Q: What does RPA@r²SCAN give for Nb$_{4}$Rh$_{4}$AsP$_{3}$ (No. 6)?
A: The alloy formation enthalpy from the Pnma parent compounds NbRhP and NbRhAs is 8.983 meV per atom.